Calculated properties

Crystal  Symmetry  Case  Theory  Remark  Result
monoclinic Cu4Al3  No. 12  -  PET-MAD-S 1.6 (machine-learned potential)  doubtful: it relaxed to a cell whose proportions differ from the given one's by over 8%  bulk modulus B0 116 GPa
trigonal Na2CdSTe  No. 156  -  PBEsol+D3  -  C13 22.91 GPa; C33 44.43 GPa; C44 19.64 GPa; Poisson's ratio (Voigt–Reuss–Hill average) 0.297; aggregate compressional wave velocity VP 3.659 km/s; polycrystalline transverse sound velocity 1.968 km/s
rhombohedral In2O3  -  uniaxial strain ε = -4.5% along [1-100]  PBEsol  -  E(ε) − E(0) 15.73 meV/atom; σ (uniaxial, tension positive) -8.459 GPa
trigonal Cs2RuF6  No. 164  -  PBEsol  -  calculated VBM–CBM gap 0.00 eV